DFT results

Q: What does r2SCAN meta-GGA give for Pt6Zn8Al (R-3)?
A: The field gradient Vzz (Al) is 3.95 ×10²¹ V/m², the field gradient's asymmetry (Al) is 0.00, the quadrupole coupling size (Al) is 14.0 MHz and the highest NQR line (Al) is 4.20 MHz.